First-principles data

crystal	symmetry	case	theory	remark	total energy with respect to the I-42d-ordered phase [meV per atom]
In2SnSe	Pmm2	-	MACE-MPA-0 (machine-learned potential)	-	5.112
Hf2Pt2GaBi	Cm	-	LC-ωPBE	doubtful: it includes the strain energy of another functional's geometry	-197.0
ZnMgSe2	Pmn21, #31	-	DFT-PBEsol	doubtful: it relaxed to a cell whose proportions differ from the given one's by over 8%	0.138
AgGaSe2 (silver selenogallate)	Aem2, #39	-	MACE-MPA-0 (machine-learned potential)	-	43.45
AgAlS2	Ama2	-	DFT-HSE06	doubtful: it includes the strain energy of another functional's geometry	112.8
Ti2Pd2GaSb	Pmn21	-	DFT-PBEsol	doubtful: it relaxed to a cell whose proportions differ from the given one's by over 8%	4.598
LiGaS2 (lithium gallium disulfide)	Pmn21, #31	-	DFT-PBEsol	-	93.82
SnCdSb2	Pmm2, #25	-	DFT-r2SCAN	-	19.32
MgGeP2 (magnesium germanium diphosphide)	P-4m2, #115	-	DFT-PBEsol	-	67.36
CuInS2	Fdd2	I-4 order	DFT-HSE06	doubtful: it includes the strain energy of another functional's geometry	0.008